reaction Ir(hfac)(CO)2* → Ir(CO)2* + hfac* on Ir(111) precovered with 6.2 CH3 per nm², 1.61 nm² cell, hfac: hexafluoroacetylacetonate by harmonic transition-state theory on optB88-vdW//rev-vdW-DF2 (remark: the same calculation in rev-vdW-DF2 missed its lab check on clean surfaces' barriers; the barrier may be too high, as the path starts above the reactants' lowest state; may be too fast, as any rise to the separated fragments isn't counted) => log10 k_fwd (s⁻¹) at 200 °C -10.1, log10 k_fwd (s⁻¹) at 300 °C -6.1, log10 k_fwd (s⁻¹) at 400 °C -3.2, log10(sr) at 300 °C, with sr the reactive sticking coefficient without blocking by the layer -10.1
dissociation of adsorbed SiF3 into adsorbed SiF2 and F on Rh(100) by harmonic transition-state theory on rev-vdW-DF2 (remark: this method missed its lab check on barriers) => log10 k_fwd (s⁻¹) at 200 °C 0.6, log10 k_fwd (s⁻¹) at 300 °C 2.7, log10 k_fwd (s⁻¹) at 400 °C 4.2, base-10 logarithm of the per-site reverse rate constant in s⁻¹ at 300 °C and unit coverages 8.6
dissociation of adsorbed Mo(CH2CHCHCH2)3 into adsorbed Mo(CH2CHCHCH2)2(CH2CHCHCH) and H on Mo(110) by harmonic transition-state theory on rev-vdW-DF2 (remark: this method missed its lab check on barriers) => log10 k_fwd (s⁻¹) at 200 °C 12.2, log10 k_fwd (s⁻¹) at 300 °C 12.4, log10 k_fwd (s⁻¹) at 400 °C 12.5, base-10 logarithm of the per-site reverse rate constant in s⁻¹ at 300 °C and unit coverages 2.1